DFT results

- amorphous mixed oxide of indium, gallium and zinc in the atomic proportions 10:1:1, In atom (with a share of the trapped electrons; neighbours O at 2.07, 2.16, 2.25 and 2.55 Å; nearest metal Ga at 2.57 Å; 5.26 Å from the defect) at interstitial H (charge -1; as a hydroxyl; nearest metals In at 2.6 Å, Ga at 2.7 Å, In at 2.7 Å, In at 3.1 Å and Zn at 3.2 Å): r2SCAN (remark: not checked against measurements; a learned potential made the glass; metals trap two of the electrons, and in HSE06 such forms are almost never as stable as charge +1; includes a lasting rearrangement of the glass; without the cell's charged background, about 0.2 eV higher per unit of positive charge; with the core hole its sign may differ) initial-state In 1s core-level binding energy shift relative to the In average in the defect-free film 0.27 eV, initial-state indium 1s core-electron binding energy minus that of the same atom without the defect 0.17 eV
- amorphous mixed oxide of indium, gallium and zinc in the atomic proportions 1:2:1, O atom (neighbours Ga at 1.88 Å (which has 4 O), Ga at 1.92 Å (5 O), Zn at 2.21 Å (5 O), In at 2.31 Å (5 O); 2.72 Å from the defect) at an O vacancy holding two H (charge +1; as H2; the missing O was bonded to 2 In, 1 Ga and 1 Zn; nearest metals Zn at 2.3 Å, In at 2.3 Å, In at 2.5 Å, Ga at 2.5 Å and In at 3.3 Å): HSE06 on r2SCAN geometries (remark: not checked against measurements; a learned potential made the glass; this form is never the stable one in HSE06) ¹⁷O isotropic hyperfine coupling constant -62.2 MHz, smallest-magnitude principal value of the ¹⁷O hyperfine tensor -52.5 MHz, intermediate-magnitude ¹⁷O A-tensor principal component -53.3 MHz, principal value of A(¹⁷O) with the largest magnitude -80.8 MHz
- threefold-coordinated Si atom with one dangling bond and three C neighbours, near the interface between SiO$_2$ and 4H-SiC(11$\bar{2}$0), 0.8 Å into the 4H-SiC from interface 2, total charge 0, reaction: Si-H → bare Si + H in a nearby bond: HISS (remark: one path at one site in one model; the bonds that change differ from those named; an end point may not be fully relaxed; a higher saddle may be missing; more than one step, with one saddle converged; the same calculation in HSE06 missed its lab check) ΔE‡ (forward) 4.44 eV
- amorphous Si$_2$N$_2$O slab bearing NH$_2$ (1.7 nm⁻²), OH (3.4 nm⁻²) and NH (3.4 nm⁻²), reaction O-H* + HfCp(NMe2)3 → O-Hf(NMe2)3* + CpH (HfCp(NMe2)3 = (cyclopentadienyl)tris(dimethylamido)hafnium), 10 Pa gas pressure, 1.18 nm² cell: transition-state theory on rev-vdW-DF2//r2SCAN+rVV10 (remark: this method missed its lab check on sticking probabilities; its edge-sharing tetrahedra may be unusually reactive; one patch of a glass that a learned potential made; the slab has a lower form; with estimated vibrations) log10[k(250 °C)/s⁻¹] for the adsorbed precursor state reacting 3.8
- amorphous Al$_2$O$_3$ with 7.2 OH/nm², tricarbonyl(trimethylenemethane)ruthenium adsorbed on a full inhibitor layer of ethanol (bound by EtOH + OH* → C2H5O* + H2O; 5.4 per nm²), less one molecule per cell,, 1.11 nm² surface unit cell: optB88-vdW//r2SCAN+rVV10 (remark: not checked against measurements; one patch of a glass that a learned potential made; the slab has a lower form) molecular adsorption energy (negative if bound) -0.94 eV
- non-crystalline InGaZnO$_4$ formed by cooling at 3 kelvin per picosecond, H atom (of a hydroxyl; nearest O at 1.018 and 1.67 Å; its O has Ga at 1.93 Å (which has 4 O), In at 2.25 Å (5 O), Zn at 2.27 Å (4 O)) at interstitial H (charge -1; as a hydroxyl; nearest metals Zn at 2.4 Å, Ga at 2.5 Å, In at 2.6 Å, In at 2.7 Å and Zn at 3.0 Å): r2SCAN (remark: such values missed their lab check, which had only other elements; a learned potential made the glass; it may ionize in a larger cell; metals trap two of the electrons, and in HSE06 such forms are almost never as stable as charge +1; includes a lasting rearrangement of the glass) ²H QCC (C_Q) 0.160 MHz, electric field gradient asymmetry parameter 0.05
- gas-phase dissociative ionization e⁻ + ZrCl4(SMe2) → ZrCl4⁺ + Me2S + 2 e⁻: PBE0-D3(BJ)//ωB97X-D3(BJ) (remark: not checked against measurements) thermochemical reaction threshold ΔE(0 K) 11.91 eV
- alpha-quartz SiO$_2$ (P3$_2$21), Al–vacancy complex (Al$_{\mathrm{Si}}$–Va$_{\mathrm{O}}$), charge 0, spin 1/2, about C1 symmetry, nucleus: O with 1 Si at 1.59 Å and 1 Al at 1.67 Å, 3.9 Å from the atom with the most spin: DD-PBE0 on HSE06 geometries (remark: this charge is never the stable one) Fermi contact hyperfine coupling a$_{iso}$ of ¹⁷O -12.9 MHz, anisotropic ¹⁷O hyperfine coupling constant b (A∥ = a + 2b) -3.18 MHz, C$_Q$(¹⁷O) -4.16 MHz, spin-up minus spin-down electron count in the atom's Voronoi cell 0.022 electrons
- Ge(NH$_2$)$_3$ + NH$_2$ dissociation channel of the isolated Ge(NH$_2$)$_4$ molecule: r2SCAN-D4//ωB97X-D3(BJ) (remark: not checked against measurements) 0 K bond dissociation energy 3.46 eV
- freestanding (11$\bar{2}$0)-oriented film of wurtzite GaN (P63mc, 10 cation layers thick), 1 H$_2$O adsorbed on each surface per 29 Å² cell: LDA on r2SCAN+rVV10 geometries (remark: not checked against measurements) energy with respect to bulk wurtzite (P63mc) and gas-phase H$_2$O at 0 K 129.1 meV per cation
- Σ5 (210)[001] symmetric tilt grain boundary of Cu3Au-type Al$_3$Sc with substitutional Mn on Sc sites, GB solute coverage = 2.68 atoms nm⁻²: PBEsol + Landauer transport (remark: the same calculation in r2SCAN missed its lab check on pure metals' clean boundaries; what a magnetic solute adds depends strongly on the functional; may not be converged) segregation-induced change in GB specific resistance 0.44 fΩ m², RA product 1.92 fΩ m², mean electron reflectivity 52.6 %, Landauer conductance per unit area 0.2743 ×10¹⁵ S/m²
- amorphous mixed oxide of indium, gallium and zinc in the atomic proportions 3:1:2, O atom (bonded to 2 In and 1 Zn at 1.94 to 2.18 Å), defect-free, melt-quenched sample 4: r2SCAN (remark: such values missed their lab check; a learned potential made the glass) oxygen-17 quadrupolar coupling C_Q 2.38 MHz, electric field gradient asymmetry parameter 0.59
- gas-phase reaction ZrCp2(NMe2)2 → ZrCp2H(NMe2) + MeN=CH2: transition-state theory on r2SCAN-D4//PBE0-D3(BJ) (remark: not checked against measurements) log10[k∞(200 °C)/s⁻¹] -8.9, log10[k∞(300 °C)/s⁻¹] -5.1, log10[k∞(400 °C)/s⁻¹] -2.4
- a free-standing (110) film of 8 cation layers cut from polar orthorhombic (Pca21) Hf0.5Zr0.5O2, polar axis c, Hf and Zr in alternate planes, at +1.5% biaxial strain, bare: one-shot HSE06 on r2SCAN+rVV10 orbitals and geometries (remark: not checked against measurements) γ$_{surf}$ (mean of both faces, relative to the equally strained crystal) 1.52 J/m², energy difference ΔE relative to the undeformed monoclinic (P21/c) bulk crystal 535.8 meV per cation, energy of the bulk counterpart under the same strain above the strain-free bulk P21/c phase 86.3 meV per cation
- Ru_4 cluster adsorbed on Co(0001), lowest-energy structure found, unreacted with the surface: RPBE (remark: the same calculation in r2SCAN+rVV10 missed its lab check; its magnetic state differs between methods) energy gain per atom on clustering of isolated adatoms (positive if clustering is favorable) 0.56 eV, dissociation energy for loss of one atom as an isolated adatom 1.20 eV, E/atom above the bulk metal 1.23 eV, binding energy per atom relative to free atoms (positive = bound) 4.75 eV, fragmentation energy into adsorbed clusters of 2 and 2 atoms 1.60 eV
- TiF$_4$ precursor or reactant on a fluorinated monoclinic HfO$_2$($\bar{1}$11) surface with 18.3 fluorine atoms per nm², 0.76 intact molecules per nm²: ωB97M-V//r2SCAN+rVV10 (remark: not checked against measurements; the surface is metastable, as it has a lower form; a bond of the surface opens) ΔE$_{ads}$ (negative means binding) -0.99 eV
- H-covered 4H-SiC(0001), reaction SiHCl(g) + H* → SiH2Cl* (insertion in a surface bond) at a surface Si atom, 0.98 nm² cell: rev-vdW-DF2//r2SCAN+rVV10 (remark: not checked against measurements) activation energy from the adsorbed state 0.25 eV, ΔE$_{TS}$ with reactants at infinite separation as reference -0.18 eV, reverse barrier height E$_b$,rev 1.61 eV
- β-Si$_3$N$_4$, substitutional Sb impurity at the Si site, charge 0, spin 1/2, about Cs symmetry, nucleus: Sb with 4 N at 1.99 to 2.03 Å, part of the defect and with the most spin: DD-PBE0 on HSE06 geometries (remark: this charge is never the stable one) e²qQ/h for ¹²¹Sb -116 MHz, spin-up minus spin-down electron count in the atom's Voronoi cell 0.322 electrons
- Ti(NH$_2$)Cl* → Ti(HCl)(NH)* on N/Ti-terminated TiN(100): harmonic transition-state theory on optB88-vdW//rev-vdW-DF2 (remark: the same calculation in rev-vdW-DF2 missed its lab check on barriers) 200 °C forward rate constant, log10(k/s⁻¹) -17.8, 300 °C forward rate constant, log10(k/s⁻¹) -12.1, 400 °C forward rate constant, log10(k/s⁻¹) -8.1, log10(k$_{rev}$/s⁻¹) at 300 °C 11.7
- Mg in place of one Mo atom 0.7 Å below the stepped Mo(321) surface: rev-vdW-DF2 height of the magnesium atom over the uppermost atoms of the pristine surface -0.20 Å, off-centre displacement of the magnesium atom 0.55 Å, Mg–Mo nearest-neighbour distance 2.84 Å, partial charge on Mg from Bader analysis 1.31 e, maximum atomic displacement d$_{max}$ in the host 0.18 Å
- isolated system of one neutral ruthenium atom and one neutral rhenium atom, vs. E$_{cm}$, classical scattering on the repulsive part of V(r), lowest state found: scalar-relativistic LDA (remark: not checked against measurements) MTCS at 100 eV 4.66 Å², MTCS at 300 eV 3.23 Å², MTCS at 1000 eV 1.95 Å², MTCS at 3000 eV 1.10 Å²
- elementary step CNH* → NH* + C* on TaSi$_2$(10$\bar{1}$2) with Si termination: harmonic transition-state theory on RPBE//rev-vdW-DF2 (remark: the barrier may be far too high, as the path may not begin at the reactant's lowest pose) 200 °C forward rate constant, log10(k/s⁻¹) 1.4, 300 °C forward rate constant, log10(k/s⁻¹) 3.5, 400 °C forward rate constant, log10(k/s⁻¹) 5.0
- (110) surface of ZnF$_2$, reaction Zn* + F* + Hacac(g) → Zn(acac)* + HF(g) at a top Zn atom (originally bonded to 5 F), surface unit cell of 1.65 nm²: r2SCAN+rVV10 (remark: not checked against measurements) ligand uptake energy (negative = exothermic) -0.44 eV
- amorphous InGaO_x (In/Ga = 1/5), O atom (bonded to 3 Ga; 2.53 Å from the defect) at an O vacancy (charge 0; the missing O was bonded to 3 Ga; nearest metals Ga at 1.5 Å, Ga at 1.6 Å, Ga at 2.3 Å, In at 3.1 Å and Ga at 3.4 Å): LAK on r2SCAN geometries (remark: such values missed their lab check; a learned potential made the glass) oxygen-17 quadrupolar coupling C_Q 5.86 MHz
- gaseous B(SH)3, name: tris(sulfanyl)borane: binary-encounter-Bethe (BEB) theory on Hartree-Fock orbitals with an ωB97M-V threshold (remark: not checked against measurements) electron-impact TICS at 70 eV 13.2 Å², electron-impact TICS at 100 eV 12.4 Å², electron-impact TICS at 200 eV 9.32 Å², electron-impact TICS at 500 eV 5.23 Å², electron-impact TICS at 1000 eV 3.11 Å²
- HfO$_2$-on-SiO$_2$ dielectric stack on the (001) surface of silicon, Si dangling bond (backed by two Si and one O) with As in place of the Si (charge 0; 0.5 Å into the Si from the Si/SiO2 interface at the channel's upper face; nearest its centre are As at 0.0 Å, O at 1.8 Å and Si at 2.4 Å) in a stack: PBEsol on HSE06 geometries (remark: atoms' shifts narrowly missed their lab check; one small model of the interface) O 1s ΔBE due to the defect (initial state, single atom, r = 3.6 Å from the defect centre) 0.01 eV, Si 2p ΔBE due to the defect (initial state, single atom, r = 3.7 Å from the defect centre) 0.01 eV, defect-induced Si 2p BE shift without final-state effects (mean of 2 atoms 3.8 Å from the defect center) 0.02 eV, defect-induced Si 2p BE shift without final-state effects (mean of 4 atoms 3.9 Å from the defect center) 0.01 eV, O 1s ΔBE due to the defect (initial state, single atom, r = 3.9 Å from the defect centre) 0.01 eV
- a single Cu adatom at a B step (with a triangular microfacet), with Si in every second site of its edge, of Cu(111): transition-state theory on r2SCAN+rVV10 (remark: this method missed its lab check on barriers; the added element's arrangement is assumed) jump rate per path parallel to the step at its foot, 25 °C 2900 s⁻¹, jump rate per path parallel to the step at its foot, 100 °C 180000 s⁻¹, jump rate per path parallel to the step at its foot, 250 °C 2e+07 s⁻¹, jump rate per path parallel to the step at its foot, 400 °C 2.8e+08 s⁻¹
- reaction CO* → C* + O* on Si-terminated hexagonal MoSi2(10-11): optB88-vdW//rev-vdW-DF2 (remark: not checked against measurements) reaction energy with each species adsorbed separately -0.81 eV
- a 2-atom Bi cluster on Si(100)-(2×1), with one H on each dimer atom, lowest form found, unreacted with the surface: rev-vdW-DF2 (remark: the same calculation in r2SCAN+rVV10 missed its lab check) binding energy per atom relative to free atoms (positive = bound) 1.63 eV
- lutetium-doped AlN, hexagonal BN-like polymorph with planarity enforced, 50% cation-site doping, zero pressure, one Al$_{24}$Lu$_{24}$N$_{48}$ SQS: LDA (remark: not checked against measurements) energy referenced to the wurtzite polymorph 77.5 meV per formula unit
- *N$_2$H$_4$ → *NH$_2$NH + *H on NH*-precovered Rh(111), 4.0 NH* nm⁻², 1.01 nm² surface supercell: optB88-vdW//rev-vdW-DF2 (remark: the same calculation in rev-vdW-DF2 missed its lab check on clean surfaces' barriers) E$_a$ from the adsorbed reactant 0.89 eV, reverse activation barrier from the separately adsorbed products 0.97 eV, E$_{TS}$(covered) − E$_{TS}$(clean), both relative to the gas phase 0.33 eV
- clean W(110) vs. amorphous HfO$_2$ with 6.7 OH/nm², initial uptake of tetrakis(dimethylamido)hafnium after the inhibitor C6H6 (100 Pa; a full layer wherever it stays), precursor partial pressure 10 Pa: transition-state theory on rev-vdW-DF2//r2SCAN+rVV10 (no better than guessing on published processes) (remark: this method missed its lab check on sticking probabilities; first steps on ideal surfaces, not a film's selectivity; one patch of a glass that a learned potential made; this approach missed its lab check on selectivity; uptake on W(110) is rough) log10 of the ratio of the uptake rate on W(110) to that on HfO$_2$ at 150 °C -18.4, log10 of the ratio of the uptake rate on W(110) to that on HfO$_2$ at 250 °C -16.9, log10 of the ratio of the uptake rate on W(110) to that on HfO$_2$ at 350 °C -15.7